ZnAl$_{2}$Se$_{4}$ (space group I4$_{1}$/amd), P substitutional on Se (PSe), 1-in-32 replacement by HSE06 (remark: doubtful: it includes the strain energy of another functional's geometry) → substitutional energy 2.62 eV
TaMn$_{4}$Rh (space group F$\bar{4}$3m), vanadium substitutional on Mn, 1-in-16 replacement by SevenNet-0 (machine-learned potential) → substitutional energy -0.14 eV